PBEsol+SOC predicts that LaZn (Pm-3m, #221) (keeping the LuZn lattice) (remark: without LO-TO splitting) has an ω_max(Γ) of 178 1/cm.

DFT (PBEsol) predicts that AgCuIn2S2Te2 (C2) (remark: without LO-TO splitting) has an ω_max(Γ) of 280 1/cm.

hybrid DFT (HSE06) predicts that CuSc2ZrO (P4/mmm) (remark: without LO-TO splitting) has an ω_max(Γ) of 535 1/cm.

DFT (r2SCAN) predicts that Sr2Cr3As2O2 (I-4m2, #119) ((001) plane strained biaxially by -3%, remaining dimensions unchanged) (remark: without LO-TO splitting) has an ω_max(Γ) of 578 1/cm.

HSE12s gives Zn3Al (R-3m) (remark: without LO-TO splitting) an ω_max(Γ) of 252 1/cm.

DFT (LDA) predicts that HfRuIrAl (F-43m) (remark: without LO-TO splitting) has an ω_max(Γ) of 288 1/cm.

PET-OMat-S (machine-learned potential) predicts that Au3Ga2 (P-3m1) (remark: without LO-TO splitting) has an ω_max(Γ) of 154 1/cm.

PET-OMAD-S (machine-learned potential) gives Li3Ti3Ir3SnSi2 (Imm2) (+2.25% biaxial strain in the (100) plane, other dimensions held) (remark: without LO-TO splitting) an ω_max(Γ) of 459 1/cm.

DFT (PBEsol) predicts that BaSbAs (P3m1) (remark: without LO-TO splitting) has an ω_max(Γ) of 114 1/cm.

DFT (PBEsol) predicts that Cs2NaRhF6 (Fm-3m, #225) (remark: without LO-TO splitting) has an ω_max(Γ) of 510 1/cm.

DFT (LDA) predicts that PdAl2F6 (Fm-3m, #225) (remark: without LO-TO splitting) has an ω_max(Γ) of 555 1/cm.

PET-OMat-S (machine-learned potential) predicts that ScY2N3 (Immm, #71) (remark: without LO-TO splitting) has an ω_max(Γ) of 513 1/cm.

HISS gives ScInY2N4 (C2/m, #12) (remark: without LO-TO splitting) an ω_max(Γ) of 622 1/cm.

DFT (PBEsol) gives Cu2Si (P-62m) (remark: without LO-TO splitting) an ω_max(Γ) of 337 1/cm.

DFT (r2SCAN) predicts that SrBi2O6 (P-31m, #162) (12 GPa) (remark: without LO-TO splitting) has an ω_max(Γ) of 641 1/cm.

hybrid DFT (HSE06) gives CaAgZnSi2 (I-4m2) (remark: without LO-TO splitting) an ω_max(Γ) of 464 1/cm.